Calculations on an O atom (bonded to 1 In and 2 Ga; to 1 In, 2 Ga and 1 Zn without the defect; 2.53 Å from the defect) at an O vacancy holding one H (charge +1; as H on metal; the missing O was bonded to 1 In, 1 Ga and 1 Zn; nearest metals Zn at 1.9 Å, Ga at 2.0 Å, In at 2.2 Å, Ga at 2.6 Å and Ga at 2.9 Å) in amorphous-phase InGaZnO$_4$ with r²SCAN (remark: not checked against measurements; a learned potential made the glass; without the cell's charged background, about 0.2 eV higher per unit of positive charge; with the core hole its sign may differ) yield an initial-state oxygen 1s core-electron binding energy minus its mean value in the film without defects of -0.01 eV and an O 1s BE shift (initial state only, same atom, defective minus pristine) of 0.17 eV.